Calculated properties

DFT (PBEsol) run on Mo in the symmetric tilt Σ3(111)/[1-10] GB of fcc Rh, one solute per 0.75 nm² of boundary area (remark: only its sign in r2SCAN was checked against measurements) finished: Rice-Wang change in cleavage work per impurity atom (negative when embrittling), impurity at its minimum-energy site on either cleaved surface = -0.26 eV
r2SCAN meta-GGA run on B substituting for Si at the coincidence interface of Si-terminated NiSi2(111) with N-terminated TiN(111), one solute atom per 0.88 nm², matched at 7:12 surface cells, rotated by 10.9°, TiN strained by -2.8% and -2.8% (remark: this method missed its lab check; an idealized interface, with no sites tried inside the TiN; the conductor would break within itself first; the fracture surfaces are metastable) finished: free-surface minus interface segregation energy per solute atom (Rice-Wang, negative = embrittling), with the solute on the TiN fracture surface = -1.22 eV, segregation-induced change in W_sep per unit area (solute staying on the TiN fracture surface) = -0.22 J m-2
RPBE run on Ti at the coincidence-site interface formed by Ru(0001) and WC-structure TaN(0001) with N termination, area per solute 1.01 nm², supercell with 16:13 surface cells, rotation angle 13.9°, in-plane strains in TaN of 2.2% and 2.2% (remark: the same calculation in r2SCAN missed its lab check; an idealized interface, with no sites tried inside the TaN; the fracture surfaces are metastable) finished: Rice-Wang change in cleavage work per impurity atom (negative when embrittling), impurity left on the Ru side of the cleaved interface = 1.61 eV
RPBE run on Te in the symmetric tilt Σ3(111)/[1-10] GB of fcc Cu, one solute per 0.66 nm² of boundary area (remark: only its sign in r2SCAN was checked against measurements) finished: change in ideal work of separation per segregant atom, Rice-Wang thermodynamic model, segregant remaining at its as-fractured site (negative if embrittling) = -2.15 eV
DFT (PBEsol) run on Mn substituting for Ti at the coincidence interface of C54 TiSi2(001) with Si-terminated 3C-SiC(111), solute coverage of one atom per 0.59 nm², surface unit cells matched 3:7, relative rotation 10.7°, 1.6% and 1% strain on SiC, a < b < c setting (remark: the same calculation in r2SCAN missed its lab check; an idealized interface, with no sites tried inside the SiC) finished: free-surface minus interface segregation energy per solute atom (Rice-Wang, negative = embrittling), with the solute on the TiSi2 fracture surface = 0.45 eV
r2SCAN meta-GGA run on interstitial hydrogen (H) at the coincident interface between N-terminated wurtzite AlN(000-1) and NiAl(110), area per solute 0.93 nm², supercell with 8:11 surface cells, rotation angle 12.4°, in-plane strains in AlN of 3.7% and -2.7% (remark: this method missed its lab check; an idealized interface, with no sites tried inside the AlN; the conductor would break within itself first) finished: free-surface minus interface segregation energy per solute atom (Rice-Wang, negative = embrittling), with the solute on the NiAl fracture surface = -0.42 eV, segregation-induced change in W_sep per unit area (solute staying on the NiAl fracture surface) = -0.07 J m-2
r2SCAN meta-GGA run on Cl substituting for Si at the coincidence interface of B20 CoSi(001) with Ru(0001), one impurity atom per 0.96 nm², near-coincidence match of 5:15 surface cells, in-plane rotation 11.6°, misfit accommodated by straining the ruthenium 2.5% and -1.4% (remark: this method missed its lab check; an idealized interface, with no sites tried inside the Ru; r2SCAN probably overstates its magnetism; may not be fully relaxed; the host has moments that may be an artifact; the interface was relaxed in a higher electronic state; the conductor would break within itself first) finished: Rice-Wang change in cleavage work per impurity atom (negative when embrittling), impurity left on the Ru side of the cleaved interface = -3.63 eV, segregation-induced change in ideal work of fracture per unit area, solute ending up on the Ru fracture surface = -0.61 J m-2
DFT (PBEsol) run on H segregated at the Σ5 (310)[001] symmetric tilt grain boundary in fcc Al, one solute per 1.01 nm² of boundary area (remark: only its sign in r2SCAN was checked against measurements) finished: Rice-Wang change in cleavage work per impurity atom (negative when embrittling), impurity at its minimum-energy site on either cleaved surface = -0.40 eV
RPBE run on Co-for-Si substitution at the commensurate tetragonal MoSi2(110)/β-Si3N4(0001) interface, area per solute 0.53 nm², supercell with 3:1 surface cells, rotation angle 29.9°, in-plane strains in Si3N4 of 3.1% and 2.8% (remark: the same calculation in r2SCAN missed its lab check; an idealized interface, with no sites tried inside the Si3N4; the fracture surfaces are metastable) finished: free-surface minus interface segregation energy per solute atom (Rice-Wang, negative = embrittling), with the solute on the MoSi2 fracture surface = -0.43 eV
DFT (PBEsol) run on Ar at the Σ13 (510)[001] symmetric tilt grain boundary in bcc Mo, one solute atom per 0.76 nm² (remark: only its sign in r2SCAN was checked against measurements) finished: Rice-Wang change in cleavage work per impurity atom (negative when embrittling), impurity at its minimum-energy site on either cleaved surface = -5.84 eV
r2SCAN meta-GGA run on Cr at the (20-21)[1-210] symmetric tilt grain boundary in hcp Ru, one solute atom per 0.72 nm² (remark: only its sign was checked against measurements; the host has moments that may be an artifact) finished: Rice-Wang change in cleavage work per impurity atom (negative when embrittling), impurity at its minimum-energy site on either cleaved surface = -0.25 eV, ΔW_sep per unit area with the solute on its preferred fracture surface, at the most stable site = -0.06 J m-2
DFT (PBEsol) run on P substituting for Co at the symmetric Σ3 [1-10] tilt grain boundary with (112) boundary plane in fluorite CoSi2, one solute per 1.04 nm² of boundary area (remark: not checked against measurements; a lower, rearranged form isn't counted; the fracture surfaces are metastable) finished: Rice-Wang change in cleavage work per impurity atom (negative when embrittling), impurity at its minimum-energy site on either cleaved surface = -1.97 eV
RPBE run on Ti atom replacing Si at the coincident-lattice interface between tetragonal MoSi2(110) and the Si-terminated (111) face of 3C-SiC, area per solute 0.71 nm², supercell with 4:9 surface cells, rotation angle 0.1°, in-plane strains in SiC of -2% and -2.3% (remark: the same calculation in r2SCAN missed its lab check; an idealized interface, with no sites tried inside the SiC; includes a transfer of charge that parted faces wouldn't have) finished: free-surface minus interface segregation energy per solute atom (Rice-Wang, negative = embrittling), with the solute on the SiC fracture surface = 1.82 eV
DFT (PBEsol) run on Ni occupying an interfacial Ti site in the coherent C54 TiSi2(001)/O-terminated α-quartz SiO2(0001) heterostructure, solute coverage of one atom per 0.59 nm², surface unit cells matched 1:1, relative rotation 0.1°, -2.9% and -3.4% strain on SiO2, a < b < c setting (remark: the same calculation in r2SCAN missed its lab check; an idealized interface, with no sites tried inside the SiO2; the conductor would break within itself first; the fracture surfaces are metastable; the bare oxygen-rich face may have a lower form) finished: free-surface minus interface segregation energy per solute atom (Rice-Wang, negative = embrittling), with the solute on the TiSi2 fracture surface = -1.49 eV
r2SCAN meta-GGA run on Mn substituting for Si at the Σ5 (310)[001] symmetric tilt grain boundary in fluorite NiSi2, one solute atom per 0.92 nm² (remark: not checked against measurements; may depend strongly on the coverage; the fracture surfaces are metastable; the cut leaves faces that lie above the crystal's plain ones) finished: change in ideal work of separation per segregant atom, Rice-Wang thermodynamic model, segregant remaining at its as-fractured site (negative if embrittling) = 0.43 eV, ΔW_sep per unit area, no solute redistribution after cleavage = 0.08 J m-2, free-surface segregation energy ΔE_seg^FS in NiSi2, relative to the solute on a substitutional bulk site, with the solute where cleavage leaves it (negative = segregation favored) = 0.46 eV
DFT (PBEsol) run on Mn-for-Ti substitutional defect at the coincidence heterointerface between C54 TiSi2(001) and bcc Ta(110), solute areal density 1/(1.18 nm²), lattice-matched with 6:15 surface cells at a relative rotation of 10.7°, Ta lattice strained 1.6% and 0.2%, lattice parameters ordered a < b < c (remark: the same calculation in r2SCAN missed its lab check; an idealized interface, with no sites tried inside the Ta; the conductor would break within itself first) finished: Rice-Wang change in cleavage work per impurity atom (negative when embrittling), impurity left on the Ta side of the cleaved interface = 2.35 eV
r2SCAN meta-GGA run on Mn substituting for Sc at the coincidence interface of Al3Sc(111) with Ti-terminated TiN(111), one solute atom per 0.87 nm², matched at 1:4 surface cells, rotated by 0°, TiN strained by -3.4% and -3.4% (remark: this method missed its lab check; an idealized interface, with no sites tried inside the TiN; the conductor would break within itself first) finished: free-surface minus interface segregation energy per solute atom (Rice-Wang, negative = embrittling), with the solute on the TiN fracture surface = 2.14 eV, segregation-induced change in W_sep per unit area (solute staying on the TiN fracture surface) = 0.40 J m-2
r2SCAN meta-GGA run on Mn substituting for Si at the (103)[010] symmetric tilt grain boundary in C11b MoSi2, one solute atom per 0.99 nm² (remark: not checked against measurements) finished: Rice-Wang change in cleavage work per impurity atom (negative when embrittling), impurity at its minimum-energy site on either cleaved surface = 0.55 eV, ΔW_sep per unit area with the solute on its preferred fracture surface, at the most stable site = 0.09 J m-2, fracture-surface segregation energy, lowest over the sites of both surfaces, relative to substitutional solute in bulk MoSi2 (negative = attractive) = -0.89 eV
RPBE run on interstitial H at the coincidence interface of C54 TiSi2(001) with N-terminated TiN(111), one solute atom per 1.38 nm², matched at 7:19 surface cells, rotated by 4.2°, TiN strained by -3.1% and -3.6%, with a the shortest axis and c the longest (remark: the same calculation in r2SCAN missed its lab check; an idealized interface, with no sites tried inside the TiN; the fracture surfaces are metastable; the host has moments that may be an artifact; the conductor would break within itself first) finished: free-surface minus interface segregation energy per solute atom (Rice-Wang, negative = embrittling), with the solute on the TiN fracture surface = -1.55 eV
RPBE run on Ni-decorated Mo(110)–bcc Ta(110) coincidence interface, one impurity atom per 0.63 nm², near-coincidence match of 9:8 surface cells, in-plane rotation 19.5°, misfit accommodated by straining the tantalum 1.1% and 1.1% (remark: the same calculation in r2SCAN missed its lab check; an idealized interface, with no sites tried inside the Ta; an atom of the conductor has entered the other material) finished: Rice-Wang change in cleavage work per impurity atom (negative when embrittling), impurity left on the Ta side of the cleaved interface = -0.92 eV
DFT (PBEsol) run on Sn at the coincidence interface of Ir(111) with Ta-terminated WC-type TaN(0001), one solute atom per 1.02 nm², matched at 16:13 surface cells, rotated by 13.9°, TaN strained by 2.7% and 2.7% (remark: the same calculation in r2SCAN missed its lab check; an idealized interface, with no sites tried inside the TaN; the conductor would break within itself first) finished: Rice-Wang change in cleavage work per impurity atom (negative when embrittling), impurity left on the Ir side of the cleaved interface = -1.93 eV
r2SCAN meta-GGA run on manganese segregated at the Mo(110)∥N-terminated wz-AlN(000-1) coincidence interface, area per solute 0.84 nm², supercell with 6:5 surface cells, rotation angle 19.5°, in-plane strains in AlN of 1.4% and -0.6% (remark: this method missed its lab check; an idealized interface, with no sites tried inside the AlN) finished: Rice-Wang change in cleavage work per impurity atom (negative when embrittling), impurity left on the Mo side of the cleaved interface = 0.03 eV, segregation-induced change in ideal work of fracture per unit area, solute ending up on the Mo fracture surface = 0.01 J m-2
DFT (PBEsol) run on Al substituting for W at the tetragonal WSi2(110)/N-terminated TiN(111) coincidence interface, area per solute 0.71 nm², supercell with 4:9 surface cells, rotation angle 0.2°, in-plane strains in TiN of 1.2% and 0.4% (remark: the same calculation in r2SCAN missed its lab check; an idealized interface, with no sites tried inside the TiN; the fracture surfaces are metastable) finished: free-surface minus interface segregation energy per solute atom (Rice-Wang, negative = embrittling), with the solute on the WSi2 fracture surface = -0.45 eV
r2SCAN meta-GGA run on C replacing Si at the coincidence heterointerface of the tetragonal polymorph of WSi2, (110) face, and the Ta-terminated (0001) face of WC-prototype TaN, area per solute 0.71 nm², supercell with 4:9 surface cells, rotation angle 0.2°, in-plane strains in TaN of 3.1% and 2.3% (remark: this method missed its lab check; an idealized interface, with no sites tried inside the TaN; the host has moments that may be an artifact; the conductor would break within itself first) finished: free-surface minus interface segregation energy per solute atom (Rice-Wang, negative = embrittling), with the solute on the WSi2 fracture surface = 0.85 eV, segregation-induced change in W_sep per unit area (solute staying on the WSi2 fracture surface) = 0.19 J m-2